DFT (r2SCAN) gives monoclinic Be7Ni8Cr14Sn2O40 in Pm, no. 6 a net magnetic moment of 0.20 μB/atom.
r2SCAN+U+rVV10 predicts that Ni2Fe10O15(SeO3)2 in R32 has a net magnetic moment of 0.00 μB/atom.
r2SCAN+U gives tetragonal CuAuCrO5 in I4/mmm, no. 139 a net magnetic moment of 0.00 μB/atom.
r2SCAN+rVV10 predicts that Sr2AuSb in Fm-3m has a net magnetic moment of 0.00 μB/atom.